La₂Mg₃Ru₂ in No. 12 by r2SCAN meta-GGA -> imaginary dielectric function ε_2 (interband only) at 0.5 eV 60, imaginary dielectric function ε_2 (interband only) at 0.75 eV 52, imaginary dielectric function ε_2 (interband only) at 1 eV 40, imaginary dielectric function ε_2 (interband only) at 1.25 eV 31, imaginary dielectric function ε_2 (interband only) at 1.5 eV 28, imaginary dielectric function ε_2 (interband only) at 2 eV 23
VRh8 in I4/mmm by r2SCAN meta-GGA -> imaginary dielectric function ε_2 (interband only) at 0.5 eV 247, imaginary dielectric function ε_2 (interband only) at 0.75 eV 113, imaginary dielectric function ε_2 (interband only) at 1 eV 76, imaginary dielectric function ε_2 (interband only) at 1.25 eV 72, imaginary dielectric function ε_2 (interband only) at 1.5 eV 71, imaginary dielectric function ε_2 (interband only) at 2 eV 38